Computed values

HSE06 + spin-orbit coupling gives the InxAl1−xP (x = 0.375)/InxGa1−xAs (x = 0.0625) interface, strained to GaAs (110) an electron barrier from the first layer into the second of -0.159 eV, a hole barrier from the first layer into the second of -0.830 eV, a calculated first layer's gap of 2.192 eV and a calculated second layer's gap of 1.203 eV.
r²SCAN+rVV10 gives monolayer SnS on Cu(111) a unrelaxed work of separation of 1.025 J/m², a spacing of 2.512 Å, a work function of the contact of 4.986 eV and a change of vacuum level on adding the sheet of -0.868 eV.